Computed values

Within r²SCAN, LaY2 (P-3m1) is found to have a volume scaling exponent of the magnetic moment of 1.81 and a bulk modulus under hydrostatic loading of 32.7 GPa.
FeRhP6 (C2/m) was studied in r²SCAN, where its volume scaling exponent of the magnetic moment equals 5.30 and its bulk modulus under hydrostatic loading equals 139 GPa.
Within r²SCAN, Sc3Mn3Al7Si5 (P63/mmc) is found to have a volume scaling exponent of the magnetic moment of 9.71 and a bulk modulus under hydrostatic loading of 125 GPa.
Within r²SCAN, FeNi5 (Amm2) is found to have a volume scaling exponent of the magnetic moment of 0.58 and a bulk modulus under hydrostatic loading of 212 GPa.
ZrWCr (Imma) was studied in r²SCAN, where its volume scaling exponent of the magnetic moment equals 5.13 and its bulk modulus under hydrostatic loading equals 152 GPa.
AgCr2O6 (P-1) was studied in r2SCAN+U, where its volume scaling exponent of the magnetic moment equals -0.18 and its bulk modulus under hydrostatic loading equals 22.3 GPa.
SrCuCrTe3 (Cmcm) was studied in r2SCAN+rVV10, where its volume scaling exponent of the magnetic moment equals 0.56 and its bulk modulus under hydrostatic loading equals 47.0 GPa.
Within r²SCAN, HfFeSi (P-62m) is found to have a volume scaling exponent of the magnetic moment of 2.06 and a bulk modulus under hydrostatic loading of 156 GPa.
Within r²SCAN, SrCrMnP2 (I-4m2) is found to have a volume scaling exponent of the magnetic moment of 0.50 and a bulk modulus under hydrostatic loading of 57.4 GPa.
Within r²SCAN, FeRh5Ir2 (I4/mmm) is found to have a volume scaling exponent of the magnetic moment of 0.57 and a bulk modulus under hydrostatic loading of 278 GPa.
Within r²SCAN, MgFeB4 (Cmmm) is found to have a volume scaling exponent of the magnetic moment of 1.98 and a bulk modulus under hydrostatic loading of 204 GPa.
Ni5Pd4 (I4/mmm) was studied in r²SCAN, where its volume scaling exponent of the magnetic moment equals 0.69 and its bulk modulus under hydrostatic loading equals 193 GPa.
Within r²SCAN, CuMg(SeO4)2 (P21/c) is found to have a volume scaling exponent of the magnetic moment of -0.01 and a bulk modulus under hydrostatic loading of 51.8 GPa.
W2Mn3Si (R-3m) was studied in r²SCAN, where its volume scaling exponent of the magnetic moment equals 1.99 and its bulk modulus under hydrostatic loading equals 251 GPa.
Within r²SCAN, MnCo2GaC (P4/mmm) is found to have a volume scaling exponent of the magnetic moment of 1.84 and a bulk modulus under hydrostatic loading of 143 GPa.
Within r²SCAN, BaMg2IrGa (P4/mmm) is found to have a volume scaling exponent of the magnetic moment of 1.53 and a bulk modulus under hydrostatic loading of 60.6 GPa.
Mn2RuIr9 (P4/mmm) was studied in r²SCAN, where its volume scaling exponent of the magnetic moment equals 1.09 and its bulk modulus under hydrostatic loading equals 310 GPa.
Within r2SCAN+U, Sr3CrNb2O9 (P-3m1) is found to have a volume scaling exponent of the magnetic moment of 0.53 and a bulk modulus under hydrostatic loading of 181 GPa.
NbMn2Ni9 (P4/mmm) was studied in r²SCAN, where its volume scaling exponent of the magnetic moment equals 0.63 and its bulk modulus under hydrostatic loading equals 198 GPa.
Ca2RuSnN (P4/mmm) was studied in r²SCAN, where its volume scaling exponent of the magnetic moment equals 5.78 and its bulk modulus under hydrostatic loading equals 65.6 GPa.
Within r²SCAN, Co2SbAs (Pmmn) is found to have a volume scaling exponent of the magnetic moment of 9.84 and a bulk modulus under hydrostatic loading of 124 GPa.
Sr8Fe3N8 (C2/m) was studied in r²SCAN, where its volume scaling exponent of the magnetic moment equals 0.29 and its bulk modulus under hydrostatic loading equals 64.9 GPa.
Within r²SCAN, LaYFe2Si2 (P4mm) is found to have a volume scaling exponent of the magnetic moment of 0.86 and a bulk modulus under hydrostatic loading of 71.7 GPa.
La3ScGa2 (Ibam) was studied in r²SCAN, where its volume scaling exponent of the magnetic moment equals 0.94 and its bulk modulus under hydrostatic loading equals 45.2 GPa.